Computed values

rev-vdW-DF2 predicts that SiHOH adsorbed on Si-terminated hexagonal MoSi2(10-11) has a nearest surface Si distance from adsorbate O of 1.84 Å, a nearest surface Mo distance from adsorbate Si of 2.52 Å, a shortest bond between an Si atom of the adsorbate and an Si atom of the surface of 2.71 Å, an oxygen–hydrogen bond length in the adsorbate of 0.98 Å, an oxygen–silicon bond length in the adsorbate of 1.90 Å and a silicon–hydrogen bond length in the adsorbate of 1.50 Å.
rev-vdW-DF2 predicts that OH adsorbed on Si-terminated PtSi(011) (axes b < a < c) has a nearest surface Si distance from adsorbate O of 1.65 Å and an oxygen–hydrogen bond length in the adsorbate of 0.97 Å.
r2SCAN+rVV10 predicts that MeSO3H adsorbed on dried amorphous SiO2, with strained, exposed Si and 1.4 free OH per nm² (coverage 0.69 per nm², intact) (remark: one small patch, and a learned potential made the glass; the surface is metastable, as it has a lower form; at best metastable, as a reacted form is lower in r2SCAN+rVV10) has a minimum O-Si distance between adsorbate O and surface Si of 1.81 Å, a shortest H-bond length, O-H···O, measured from the adsorbate's H to the acceptor O of 1.70 Å, a largest adsorption-induced change in S-O bond length of 0.073 Å, a largest adsorption-induced change in O-H bond length of 0.038 Å and a largest adsorption-induced change in S-C bond length of -0.010 Å.
rev-vdW-DF2 gives Ni/Si-terminated NiSi(111) with adsorbed OH a nearest surface Si distance from adsorbate O of 1.66 Å and an oxygen–hydrogen bond length in the adsorbate of 0.97 Å.
rev-vdW-DF2 gives O adatom on the Mo(110) surface with an initial Si areal density of 16.9 nm⁻² (1.12 nm² cell) (remark: the surface itself rearranges; the layer rearranges into a higher form than its reference, and a lower one may exist) a nearest surface Si distance from adsorbate O of 1.67 Å.
r2SCAN+rVV10 gives atomic O adsorbed on Si0.5Ge0.5(100)-(2×1), with one Cl on each dimer atom (coverage 0.82 per nm²) (remark: one random arrangement of the alloy; a bond of the surface opens) a minimum O-Si distance between adsorbate O and surface Si of 1.63 Å.
r2SCAN+rVV10 predicts that SiMe3(OMe) adsorbed on bare Si(100), with buckled dimers (p(2×2)) (coverage 0.85 per nm², intact) (remark: at best metastable, as a reacted form is lower in r2SCAN+rVV10) has a minimum O-Si distance between adsorbate O and surface Si of 1.86 Å, a largest adsorption-induced change in Si-O bond length of 0.111 Å, a largest adsorption-induced change in C-O bond length of 0.057 Å and a largest adsorption-induced change in Si-C bond length of -0.020 Å.
rev-vdW-DF2 gives H₂O on tetragonal WSi₂(112) with Si termination a nearest surface Si distance from adsorbate O of 2.10 Å and an oxygen–hydrogen bond length in the adsorbate of 0.98 Å.